DFT results

compound & system & functional & remark & ΔE, separated reactants → adsorbed products [eV] \\
\hline
clean ruthenium (0001) surface & reaction Ru(tmm)(CO)3 → Ru(tmm)(CO)2* + CO* (Ru(tmm)(CO)3 = tricarbonyl(trimethylenemethane)ruthenium) at a full inhibitor layer of butanal (bound by butanal → C4H7O* + ½ H2; 3.8 per nm²), cell footprint 1.57 nm² & optB88-vdW//r2SCAN+rVV10 & not checked against measurements; the inhibitors move aside, over an unknown barrier & -0.57 \\